Calculations on a complex of a N dopant on an O site and a vacancy on the In sublattice (N(O)–V(In)) in bixbyite In2O3 (space group Ia-3) (charge +1, spin 1/2, on the In site with 6 O at a mean 2.19 Å, about C1 symmetry, nucleus: In with 5 O at 2.09 to 2.24 Å, 3.45 Å from the atom with the most spin) with r2SCAN on HSE06 geometries (remark: this charge is never the stable one) yield an e²Qq/h of ¹¹⁵In of -143 MHz and an atomic spin population (Voronoi partitioning) of 0.001 electrons.